molybdenum dinitride (#187), oxygen-for-nitrogen substitution
functional: r2SCAN, against HSE06's band edges
dopant donor ionisation energy from the conduction-band edge: 0.62 eV
min(E_T − E_V, E_C − E_T) for the deepest defect level: 0.62 eV
acceptor energy level E_A measured from the top of the valence band: 0.96 eV

NdIO5 (C2/c), F on O's site
functional: r2SCAN, against HSE06's band edges
remark: 4f levels left out
dopant donor ionisation energy from the conduction-band edge: 1.16 eV
min(E_T − E_V, E_C − E_T) for the deepest defect level: 1.16 eV
acceptor energy level E_A measured from the top of the valence band: 1.90 eV

FePS (#14), cobalt-for-iron substitution
functional: r2SCAN, against HSE06's band edges
dopant donor ionisation energy from the conduction-band edge: 0.34 eV
min(E_T − E_V, E_C − E_T) for the deepest defect level: 0.34 eV